Calculated properties

According to harmonic transition-state theory on r²SCAN+rVV10//rev-vdW-DF2, the reaction H2O* → OH* + H* on Ru(0001) precovered with 1.3 PhEt per nm² (1.59 nm² cell, PhEt: ethylbenzene) (remark: the same calculation in rev-vdW-DF2 missed its lab check on clean surfaces' barriers) has a log10 of the forward rate constant in s⁻¹ (200 °C) of 7.9, a log10 of the forward rate constant in s⁻¹ (300 °C) of 8.8, a log10 of the forward rate constant in s⁻¹ (400 °C) of 9.4 and a log10 of the backward rate constant in s⁻¹ (300 °C, per site at unit coverages) of 3.6.
At the harmonic transition-state theory on rev-vdW-DF2 level, the surface reaction CH3CHCHC(CH3)O_ads → CH3CCHC(CH3)O_ads + H_ads on RhAl(110), Al/Rh termination (remark: this method missed its lab check on barriers) shows a log10 of the forward rate constant in s⁻¹ (200 °C) of 5.9, a log10 of the forward rate constant in s⁻¹ (300 °C) of 7.3, a log10 of the forward rate constant in s⁻¹ (400 °C) of 8.2, a log10 of the backward rate constant in s⁻¹ (300 °C, per site at unit coverages) of 8.0 and a log10 of the reaction probability per collision from the gas (300 °C) of 0.0.
At the harmonic transition-state theory on RPBE//rev-vdW-DF2 level, the reaction of adsorbed cyclo[CH(O)CH2CHCHCHCH2CH2CH] with adsorbed O to adsorbed cyclo[CH(O)CH2CHCHCHCHCH2CH] and OH on Cu(111) shows a log10 of the forward rate constant in s⁻¹ (200 °C, per site at unit coverages) of 7.9, a log10 of the forward rate constant in s⁻¹ (300 °C, per site at unit coverages) of 8.8, a log10 of the forward rate constant in s⁻¹ (400 °C, per site at unit coverages) of 9.4 and a log10 of the backward rate constant in s⁻¹ (300 °C, per site at unit coverages) of 4.7.
At the harmonic transition-state theory on r²SCAN+rVV10//rev-vdW-DF2 level, H scission step AlH3(N(CH3)3)* → AlH2(N(CH3)3)* + H* on the Al/Ir termination of IrAl(110) (remark: the same calculation in rev-vdW-DF2 missed its lab check on barriers; it probably has a faster way to split) shows a log10 of the forward rate constant in s⁻¹ (200 °C) of 11.7, a log10 of the forward rate constant in s⁻¹ (300 °C) of 12.0, a log10 of the forward rate constant in s⁻¹ (400 °C) of 12.2 and a log10 of the reaction probability per collision from the gas (300 °C) of 0.0.
At the harmonic transition-state theory on r²SCAN+rVV10//rev-vdW-DF2 level, the reaction SiCl3F* → SiCl2F* + Cl* on Co/Si-terminated CoSi(100) (remark: the same calculation in rev-vdW-DF2 missed its lab check on barriers; DFT didn't follow the whole path; the slab's lower magnetic state isn't used) shows a log10 of the forward rate constant in s⁻¹ (200 °C) of 8.7, a log10 of the forward rate constant in s⁻¹ (300 °C) of 9.3, a log10 of the forward rate constant in s⁻¹ (400 °C) of 9.7, a log10 of the backward rate constant in s⁻¹ (300 °C, per site at unit coverages) of -0.7 and a log10 of the reaction probability per collision from the gas (300 °C) of -1.4.
According to harmonic transition-state theory on r²SCAN+rVV10//rev-vdW-DF2, the reaction CCHCHCC* → CHCC* + CHC* on Mo(111) (remark: the same calculation in rev-vdW-DF2 missed its lab check on barriers; a much lower path may exist) has a log10 of the forward rate constant in s⁻¹ (200 °C) of 2.6, a log10 of the forward rate constant in s⁻¹ (300 °C) of 4.6, a log10 of the forward rate constant in s⁻¹ (400 °C) of 6.0 and a log10 of the backward rate constant in s⁻¹ (300 °C, per site at unit coverages) of -1.9.
According to harmonic transition-state theory on optB88-vdW//rev-vdW-DF2, the reaction cod* + O* → cyclo[CCH2CH2CHCHCH2CH2CH]* + OH* on Rh(211) (cod: 1,5-cyclooctadiene) (remark: the same calculation in rev-vdW-DF2 missed its lab check on barriers) has a log10 of the forward rate constant in s⁻¹ (200 °C, per site at unit coverages) of 1.9, a log10 of the forward rate constant in s⁻¹ (300 °C, per site at unit coverages) of 3.8, a log10 of the forward rate constant in s⁻¹ (400 °C, per site at unit coverages) of 5.2 and a log10 of the backward rate constant in s⁻¹ (300 °C, per site at unit coverages) of 1.7.
According to harmonic transition-state theory on r²SCAN+rVV10//rev-vdW-DF2, the reaction Ti(cyclo[CCHCHCHCH])* → Ti* + cyclo[CCHCHCHCH]* on Al-terminated γ-TiAl(110) (remark: the same calculation in rev-vdW-DF2 missed its lab check on barriers; the energy of spin polarization is rev-vdW-DF2's; the slab's lower magnetic state isn't used) has a log10 of the forward rate constant in s⁻¹ (200 °C) of -12.2, a log10 of the forward rate constant in s⁻¹ (300 °C) of -7.8, a log10 of the forward rate constant in s⁻¹ (400 °C) of -4.6 and a log10 of the backward rate constant in s⁻¹ (300 °C, per site at unit coverages) of 9.0.
According to harmonic transition-state theory on rev-vdW-DF2, the reaction AlH3(N(CH3)3)* → AlH2(N(CH3)3)* + H* on Al-terminated RuAl(100) precovered with 1.9 tmm per nm² (1.07 nm² cell, tmm: trimethylenemethane) (remark: this method missed its lab check on clean surfaces' barriers; may be too fast, as any rise to the separated fragments isn't counted) has a log10 of the forward rate constant in s⁻¹ (200 °C) of 3.4, a log10 of the forward rate constant in s⁻¹ (300 °C) of 5.1, a log10 of the forward rate constant in s⁻¹ (400 °C) of 6.3 and a log10 of the reaction probability per collision from the gas (300 °C, if the layer doesn't block it) of 0.0.
At the harmonic transition-state theory on optB88-vdW//rev-vdW-DF2 level, the reaction CH2CHCHCH2O* → CH2CHCHCHO* + H* on Ir(211) (remark: the same calculation in rev-vdW-DF2 missed its lab check on barriers) shows a log10 of the forward rate constant in s⁻¹ (200 °C) of 6.2, a log10 of the forward rate constant in s⁻¹ (300 °C) of 7.3, a log10 of the forward rate constant in s⁻¹ (400 °C) of 8.1 and a log10 of the backward rate constant in s⁻¹ (300 °C, per site at unit coverages) of 0.8.
At the harmonic transition-state theory on optB88-vdW//rev-vdW-DF2 level, cleavage of fluorine from surface-bound NbF5, with NbF4 and F both staying adsorbed, on NbSi2(10-12) terminated by silicon (remark: the same calculation in rev-vdW-DF2 missed its lab check on barriers) shows a log10 of the forward rate constant in s⁻¹ (200 °C) of 12.5, a log10 of the forward rate constant in s⁻¹ (300 °C) of 12.5, a log10 of the forward rate constant in s⁻¹ (400 °C) of 12.6, a log10 of the backward rate constant in s⁻¹ (300 °C, per site at unit coverages) of 5.7 and a log10 of the reaction probability per collision from the gas (300 °C) of 0.0.
According to harmonic transition-state theory on r²SCAN+rVV10//rev-vdW-DF2, the reaction cyclo[CCHCHCHCH]* → cyclo[CCCHCHCH]* + H* on Al-terminated Al3Ti(110) (remark: the same calculation in rev-vdW-DF2 missed its lab check on barriers) has a log10 of the forward rate constant in s⁻¹ (200 °C) of 3.1, a log10 of the forward rate constant in s⁻¹ (300 °C) of 4.8, a log10 of the forward rate constant in s⁻¹ (400 °C) of 6.0 and a log10 of the backward rate constant in s⁻¹ (300 °C, per site at unit coverages) of 2.6.
At the harmonic transition-state theory on optB88-vdW//rev-vdW-DF2 level, cleavage of hydrogen from surface-bound CHC, with C2 and H both staying adsorbed, on TaSi2(10-12) terminated by silicon (remark: the same calculation in rev-vdW-DF2 missed its lab check on barriers) shows a log10 of the forward rate constant in s⁻¹ (200 °C) of -3.6, a log10 of the forward rate constant in s⁻¹ (300 °C) of -0.6, a log10 of the forward rate constant in s⁻¹ (400 °C) of 1.5 and a log10 of the backward rate constant in s⁻¹ (300 °C, per site at unit coverages) of 5.2.
At the harmonic transition-state theory on RPBE//rev-vdW-DF2 level, I loss from adsorbed SiI3N(C(CH3)(NCH(CH3)2))(CH(CH3)2) to give SiI2N(C(CH3)(NCH(CH3)2))(CH(CH3)2)* and I* on the Si termination of NiSi2(111) (remark: a lower, chelated state may have been missed; the barrier may be too low, as DFT didn't follow the whole path; the reactant is unbound in this method, so this means little) shows a log10 of the forward rate constant in s⁻¹ (200 °C) of 7.3, a log10 of the forward rate constant in s⁻¹ (300 °C) of 8.2 and a log10 of the forward rate constant in s⁻¹ (400 °C) of 8.9.
At the harmonic transition-state theory on RPBE//rev-vdW-DF2 level, the reaction Ti(N(CH3)2)(NH)* → Ti(N(CH3)2)* + NH* on N/Ti-terminated TiN(100) (remark: the saddle has no imaginary mode on a rigid slab) shows a log10 of the forward rate constant in s⁻¹ (200 °C) of -13.7, a log10 of the forward rate constant in s⁻¹ (300 °C) of -9.0, a log10 of the forward rate constant in s⁻¹ (400 °C) of -5.8 and a log10 of the backward rate constant in s⁻¹ (300 °C, per site at unit coverages) of 10.2.
According to harmonic transition-state theory on rev-vdW-DF2, HF* dissociation to F* and H* on the Si-terminated Mo5Si3(110) surface (remark: this method missed its lab check on barriers) has a log10 of the forward rate constant in s⁻¹ (200 °C) of 9.5, a log10 of the forward rate constant in s⁻¹ (300 °C) of 9.8, a log10 of the forward rate constant in s⁻¹ (400 °C) of 10.1, a log10 of the backward rate constant in s⁻¹ (300 °C, per site at unit coverages) of -1.8 and a log10 of the reaction probability per collision from the gas (300 °C) of -2.2.
According to harmonic transition-state theory on optB88-vdW//rev-vdW-DF2, the reaction CH3CH(CH3)NCH(O)CHNCH(CH3)CH3* → iPr-dad* + O* on Ni(111) (iPr-dad: 1,4-diisopropyl-1,4-diazabutadiene) (remark: the same calculation in rev-vdW-DF2 missed its lab check on barriers) has a log10 of the forward rate constant in s⁻¹ (200 °C) of 7.8, a log10 of the forward rate constant in s⁻¹ (300 °C) of 8.7, a log10 of the forward rate constant in s⁻¹ (400 °C) of 9.4 and a log10 of the backward rate constant in s⁻¹ (300 °C, per site at unit coverages) of 0.2.
At the harmonic transition-state theory on rev-vdW-DF2 level, the reaction SiN(CH3)2* + H* → HN(CH3)2* + Si* on Si-terminated TiSi(210) (axes b < c < a) (remark: this method missed its lab check on barriers; the saddle is only one stage's, and another may be higher; DFT didn't follow the whole path) shows a log10 of the forward rate constant in s⁻¹ (200 °C, per site at unit coverages) of 0.9, a log10 of the forward rate constant in s⁻¹ (300 °C, per site at unit coverages) of 3.1, a log10 of the forward rate constant in s⁻¹ (400 °C, per site at unit coverages) of 4.6 and a log10 of the backward rate constant in s⁻¹ (300 °C, per site at unit coverages) of 3.5.
According to harmonic transition-state theory on optB88-vdW//rev-vdW-DF2, BHN(CH3)2* dissociation to BN(CH3)2* + H* at the (110) surface of tungsten (remark: the same calculation in rev-vdW-DF2 missed its lab check on barriers) has a log10 of the forward rate constant in s⁻¹ (200 °C) of 9.6, a log10 of the forward rate constant in s⁻¹ (300 °C) of 10.2, a log10 of the forward rate constant in s⁻¹ (400 °C) of 10.7 and a log10 of the backward rate constant in s⁻¹ (300 °C, per site at unit coverages) of 9.1.
According to harmonic transition-state theory on r²SCAN+rVV10//rev-vdW-DF2, cleavage of hydrogen from surface-bound TaHI4, with TaI4 and H both staying adsorbed, on Al3Ta(110) terminated by aluminum (remark: the same calculation in rev-vdW-DF2 missed its lab check on barriers) has a log10 of the forward rate constant in s⁻¹ (200 °C) of 7.5, a log10 of the forward rate constant in s⁻¹ (300 °C) of 8.4, a log10 of the forward rate constant in s⁻¹ (400 °C) of 9.1 and a log10 of the backward rate constant in s⁻¹ (300 °C, per site at unit coverages) of 9.9.
At the harmonic transition-state theory on optB88-vdW//rev-vdW-DF2 level, the reaction SiH4* → SiH3* + H* on Si-terminated tetragonal MoSi2(112) precovered with 4.0 N(CH3)2 per nm² (1.24 nm² surface supercell) (remark: the same calculation in rev-vdW-DF2 missed its lab check on clean surfaces' barriers; the saddle has no imaginary mode on a rigid slab) shows a log10 of the forward rate constant in s⁻¹ (200 °C) of -0.1, a log10 of the forward rate constant in s⁻¹ (300 °C) of 1.7, a log10 of the forward rate constant in s⁻¹ (400 °C) of 3.0 and a log10 of the reaction probability per collision from the gas (300 °C, if the layer doesn't block it) of -9.5.
According to harmonic transition-state theory on rev-vdW-DF2, the reaction Mo(N(CH3)2)2(NH)* → Mo(N(CH3)2)2* + NH* on Mo/N-terminated β-Mo2N(001) (remark: this method missed its lab check on barriers) has a log10 of the forward rate constant in s⁻¹ (200 °C) of 1.1, a log10 of the forward rate constant in s⁻¹ (300 °C) of 3.3, a log10 of the forward rate constant in s⁻¹ (400 °C) of 4.9 and a log10 of the backward rate constant in s⁻¹ (300 °C, per site at unit coverages) of 0.9.
At the harmonic transition-state theory on RPBE//rev-vdW-DF2 level, the elementary step cyclo[CH2CH2CH2CH2CH2]* → cyclo[CH2CH2CH2CH2CH]* + H* on the Al/Sc-terminated Al3Sc(111) surface (remark: the reactant is unbound in this method, so this means little) shows a log10 of the forward rate constant in s⁻¹ (200 °C) of -1.4, a log10 of the forward rate constant in s⁻¹ (300 °C) of 1.0 and a log10 of the forward rate constant in s⁻¹ (400 °C) of 2.7.
According to harmonic transition-state theory on RPBE//rev-vdW-DF2, the elementary step cyclo[CH2CH2CH2CH2CH2]* → cyclo[CH2CH2CH2CH2CH]* + H* on the Hf/N-terminated HfN(100) surface (remark: the program warned about an electronic state; the reactant is unbound in this method, so this means little) has a log10 of the forward rate constant in s⁻¹ (200 °C) of -1.0, a log10 of the forward rate constant in s⁻¹ (300 °C) of 1.3 and a log10 of the forward rate constant in s⁻¹ (400 °C) of 2.9.
According to harmonic transition-state theory on r²SCAN+rVV10//rev-vdW-DF2, the reaction Ni(CH2CHCH2)(Cp)* → Ni(CH2CHCH2)* + (Cp)* on Al/Ni-terminated NiAl(110) precovered with 2.1 CH2CHCH2 per nm² (0.94 nm² cell) (remark: the same calculation in rev-vdW-DF2 missed its lab check on clean surfaces' barriers; a lower path may have been missed; DFT didn't follow the whole path; may be too fast, as any rise to the separated fragments isn't counted) has a log10 of the forward rate constant in s⁻¹ (200 °C) of 0.6, a log10 of the forward rate constant in s⁻¹ (300 °C) of 2.9, a log10 of the forward rate constant in s⁻¹ (400 °C) of 4.5 and a log10 of the reaction probability per collision from the gas (300 °C, if the layer doesn't block it) of -8.0.